Simulation summary

K₂H₂S (C2/c)
functional: DFT (r2SCAN)
remark: doubtful: two programs disagree under PBEsol
mh* (harmonic average over directions): 3.498 m0

Rb2InScS4 (P-3m1)
functional: SCAN+rVV10
remark: doubtful
mh* (harmonic average over directions): 0.622 m0

SnGe₂SiO₈ (C2/m)
functional: DFT (r2SCAN)
mh* (harmonic average over directions): 1.392 m0

SrSc2TiO6 (P-3m1)
functional: DFT (PBEsol)
remark: doubtful
mh* (harmonic average over directions): 1.454 m0

Rb₂CaMgAs₂ (P4̄m2)
functional: DFT (r2SCAN)
remark: doubtful
mh* (harmonic average over directions): 1.786 m0

ScInAl₂N₄ (R3m)
functional: vdW-DF-cx
mh* (harmonic average over directions): 0.683 m0

Ag2CaSnS4 (I-42m)
functional: DFT (PBEsol)
remark: doubtful
mh* (harmonic average over directions): 0.712 m0

SbInSe₃ (R3c)
functional: DFT (PBEsol)
mh* (harmonic average over directions): 0.544 m0
Hill shear modulus: 7.12 GPa
E_VRH: 20.22 GPa
elastic modulus C11: 58.69 GPa
elastic modulus C12: 44.18 GPa

InGeAsS (P3m1)
functional: mBEEF
mh* (harmonic average over directions): 0.352 m0

SrCa₂P₂ (P3̄m1)
functional: GLLB-SC
mh* (harmonic average over directions): 0.824 m0

Rb₂NaKH₄ (Cmmm)
functional: r2SCAN+D3(BJ)-ATM+SOC
remark: doubtful
mh* (harmonic average over directions): 1.087 m0

YMg₂SbO₆ (R3)
functional: DFT (r2SCAN)
remark: doubtful
mh* (harmonic average over directions): 3.779 m0

Na2LaBiTe3S (Pm)
functional: hybrid DFT (HSE06)
mh* (harmonic average over directions): 0.540 m0

K₂TlTaSe₄ (I4̄2m)
functional: DFT (LDA)
mh* (harmonic average over directions): 0.770 m0

MgHgTe2 (Pmn21)
functional: DFT (LDA)
mh* (harmonic average over directions): 0.106 m0
Hill shear modulus: 11.53 GPa
E_VRH: 31.77 GPa
Poisson's ratio (Voigt–Reuss–Hill average): 0.378
longitudinal wave velocity of the polycrystalline aggregate: 3.135 km s⁻¹

Cd₇SeTe₆ (R3m)
functional: DFT (r2SCAN)
mh* (harmonic average over directions): 0.224 m0